tetragonal In2GeTe (I-42d, tetragonal), (110) slab, 9.0 Å film
functional: DFT (LDA)
ionization energy: 4.7 eV